Compound, Symmetry, Method, Result
LaScPd2Sn2, #164, r2SCAN, number of electrons in occupied 4d states per Pd atom 9.3; occupied Pd 4d band centre relative to E_F -3.28 eV; number of electrons in occupied 5s states per Sn atom 1.4; occupied Sn 5s band centre relative to E_F -7.63 eV; number of electrons in occupied 5p states per Sn atom 3.0; occupied Sn 5p band centre relative to E_F -2.41 eV
Co6Ga5, #12, r2SCAN, number of electrons in occupied 3d states per Co atom 7.8; occupied Co 3d band centre relative to E_F -2.43 eV; number of electrons in occupied 4s states per Ga atom 1.2; occupied Ga 4s band centre relative to E_F -7.09 eV; number of electrons in occupied 4p states per Ga atom 2.4; occupied Ga 4p band centre relative to E_F -4.12 eV
Sc2MgRh2, #71, r2SCAN, number of electrons in occupied 3d states per Sc atom 1.8; occupied Sc 3d band centre relative to E_F -2.16 eV; number of electrons in occupied 4d states per Rh atom 8.6; occupied Rh 4d band centre relative to E_F -2.53 eV
Sr2Al2O5, #46, r2SCAN, number of electrons in occupied 3p states per Al atom 0.7; occupied Al 3p band center relative to the valence band maximum -3.73 eV; number of electrons in occupied 2p states per O atom 5.3; occupied O 2p band center relative to the valence band maximum -2.35 eV
BaAu2SnBi, I-4m2, r2SCAN+rVV10, number of electrons in occupied 5p states per Sn atom 2.9; occupied Sn 5p band centre relative to E_F -2.90 eV; number of electrons in occupied 6s states per Bi atom 1.9; occupied Bi 6s band centre relative to E_F -10.98 eV; number of electrons in occupied 6p states per Bi atom 3.5; occupied Bi 6p band centre relative to E_F -3.17 eV
Na4Sc3UTe8, R-3m, r2SCAN+rVV10, number of electrons in occupied 3d states per Sc atom 1.6; occupied Sc 3d band center relative to the valence band maximum -3.00 eV; number of electrons in occupied 6d states per U atom 2.2; number of electrons in occupied 5f states per U atom 3.2; occupied U 5f band center relative to the valence band maximum -0.17 eV; number of electrons in occupied 5s states per Te atom 1.7
Ni4PtGa, #74, r2SCAN, number of electrons in occupied 4p states per Ga atom 2.5; occupied Ga 4p band centre relative to E_F -4.34 eV
C14H11Br2N3O2, #2, r2SCAN+rVV10, number of electrons in occupied 2p states per N atom 3.3; occupied N 2p band center relative to the valence band maximum -4.02 eV; number of electrons in occupied 4p states per Br atom 5.0; occupied Br 4p band center relative to the valence band maximum -2.55 eV
Ca2CrVO7, #8, r2SCAN+U, number of electrons in occupied 3d states per Cr atom 3.9; occupied Cr 3d band center relative to the valence band maximum -4.85 eV; number of electrons in occupied 3d states per V atom 2.9; occupied V 3d band center relative to the valence band maximum -4.68 eV; number of electrons in occupied 2p states per O atom 4.9; occupied O 2p band center relative to the valence band maximum -3.70 eV
beta-ytterbium orthoborate, -, r2SCAN, number of electrons in occupied 2p states per O atom 4.9; occupied O 2p band center relative to the valence band maximum -3.01 eV
CrIr4CuGa2, P4/mmm, r2SCAN, number of electrons in occupied 3d states per Cr atom 4.9; occupied Cr 3d band centre relative to E_F -2.50 eV; number of electrons in occupied 5d states per Ir atom 8.1; occupied Ir 5d band centre relative to E_F -3.22 eV; number of electrons in occupied 3d states per Cu atom 9.7; occupied Cu 3d band centre relative to E_F -2.55 eV
CuAlGeS4, #82, r2SCAN, number of electrons in occupied 3p states per S atom 4.7; occupied S 3p band center relative to the valence band maximum -3.25 eV
Sr2Ni5Ge4, #12, r2SCAN, number of electrons in occupied 3d states per Ni atom 8.9; occupied Ni 3d band centre relative to E_F -2.11 eV; number of electrons in occupied 4s states per Ge atom 1.6; occupied Ge 4s band centre relative to E_F -8.98 eV; number of electrons in occupied 4p states per Ge atom 3.3; occupied Ge 4p band centre relative to E_F -3.19 eV
Np(PO4)F, #62, r2SCAN+U, number of electrons in occupied 6d states per Np atom 1.3; occupied Np 6d band center relative to the valence band maximum -4.50 eV; number of electrons in occupied 5f states per Np atom 3.6; occupied Np 5f band center relative to the valence band maximum -0.94 eV; number of electrons in occupied 3p states per P atom 1.0; occupied P 3p band center relative to the valence band maximum -5.53 eV
Ba2Cu2PuS5, #12, r2SCAN, number of electrons in occupied 5p states per Ba atom 6.0; occupied Ba 5p band center relative to the valence band maximum -12.82 eV; number of electrons in occupied 3d states per Cu atom 9.7; occupied Cu 3d band center relative to the valence band maximum -2.09 eV; number of electrons in occupied 6d states per Pu atom 2.5; number of electrons in occupied 5f states per Pu atom 5.1
LaNi2Ge, #51, r2SCAN, number of electrons in occupied 5d states per La atom 2.2; occupied La 5d band centre relative to E_F -2.68 eV; number of electrons in occupied 4f states per La atom 0.2; occupied La 4f band centre relative to E_F -1.73 eV; number of electrons in occupied 3d states per Ni atom 8.8; occupied Ni 3d band centre relative to E_F -2.02 eV